Compound & Space group & Case & Method & Remark & Surface energy per unit area [J/m²] \\
\hline
As₄Fe & C2/m & (001) facet, 9.3 Å thick & HSE06 & doubtful: it includes the strain energy of another functional's geometry & 1.65 \\
Au₆Cu₅Ni & Immm & (001) facet, 17.9 Å thick & r2SCAN & - & 1.27 \\
Al₂CrMn & P4mm & (110) facet, 8.2 Å thick & PBEsol & - & 2.04 \\
Co3Ni2Si5 & P4/mmm & (110) surface, 7.9 Å film & LDA & doubtful: it includes the strain energy of another functional's geometry & 1.09 \\
GaNiV₄ & Cmmm & (010) facet, 18.6 Å thick & PBEsol & - & 3.53 \\
Ag2ZrCl6 & R-3 & (10-11) surface, 10.9 Å film & r2SCAN & doubtful: it includes the strain energy of another functional's geometry & 0.10 \\
Mo₆NbV₂W₃ & Cmmm & (010) facet, 4.7 Å thick & r2SCAN & - & 3.77 \\
CrB-type SiZr & - & (100) facet, 5.6 Å thick & PBEsol & - & 2.51 \\
RuZnZr₂ & P4/mmm & (110) facet, 6.9 Å thick & r²SCAN+D3(BJ)-ATM & - & 2.00 \\
Ge₅Y₂ & Pmmn & (100) facet, 5.8 Å thick & r2SCAN & - & 1.11 \\
HfSb₂ScTi₂ & I4mm & (100) facet, 3.9 Å thick & HSE06 & doubtful: it includes the strain energy of another functional's geometry & 1.69 \\
Au₄Ni & I4/m & (110) facet, 13.4 Å thick & EAM (force field) & - & 1.27 \\
AgAuAl2O4 & P-6m2 & (11-20) surface, 4.3 Å film & HSE06 & - & 1.28 \\
CuSb₂Yb & P4/nmm & (100) facet, 12.9 Å thick & MACE-MPA-0 (machine-learned potential) & - & 0.58 \\
GaIn₆Sn₂ & C2/m & (100) facet, 12.4 Å thick & HSE06 & doubtful: it includes the strain energy of another functional's geometry & 0.44 \\
Sc3NiZn2 & Cmmm & (010) surface, 6.9 Å film & PBEsol & - & 1.57 \\
AgFRaS & P4/nmm & (100) facet, 6.4 Å thick & r2SCAN & - & 0.63 \\
GeS₄Sc₅ & I4/m & (001) facet, 10.4 Å thick & HSE06 & doubtful: it includes the strain energy of another functional's geometry & 0.61 \\
Cu₂GeTe₃ & Imm2 & (010) facet, 18.8 Å thick & r2SCAN & - & 0.33 \\
GeHf₂ & I4/mcm & (101) facet, 6.1 Å thick & r2SCAN & - & 2.16 \\
Ag₂GaPdY₄ & R3̄m & (101̄0) facet, 5.8 Å thick & HSE06 & doubtful: it includes the strain energy of another functional's geometry & 1.16 \\
LaY5As6 & C2/m & (010) surface, 12.3 Å film & SevenNet-0 (machine-learned potential) & - & 1.24 \\
Bi₃InS₆ & P2₁/m & (010) facet, 6.0 Å thick & PBEsol & - & 0.55 \\
Mo₈NbW₂ & C2/m & (001) facet, 11.9 Å thick & r²SCAN+SOC & doubtful: it includes the strain energy of another functional's geometry & 3.49 \\
CrB-type GeY & Cmcm & (110) facet, 7.9 Å thick & HSE06 & doubtful: it includes the strain energy of another functional's geometry & 1.63 \\
SrLaPt2As2 & P-3m1 & (11-20) surface, 6.4 Å film & AM05 & doubtful: it includes the strain energy of another functional's geometry & 1.19 \\
Ti2Mo & I4/mmm & (001) surface, 14.1 Å film & LDA & doubtful: it includes the strain energy of another functional's geometry & 1.70 \\
Au₅Ta & Amm2 & (010) facet, 8.4 Å thick & HSEsol & doubtful: it includes the strain energy of another functional's geometry & 1.37 \\
RhPt5Pd4 & P4/mmm & (110) surface, 7.8 Å film & r²SCAN+SOC & doubtful: it includes the strain energy of another functional's geometry & 2.00 \\
In₃Mg₄ & P6₃/m & (0001) facet, 10.6 Å thick & r2SCAN & - & 0.41 \\
RuNi4Al5 & C2/m & (100) surface, 5.9 Å film & HSE06 & doubtful: it includes the strain energy of another functional's geometry & 2.00 \\
MgSn₅Te₆ & C2/m & (010) facet, 13.2 Å thick & vdW-DF3-opt1 & doubtful: it includes the strain energy of another functional's geometry & 0.43 \\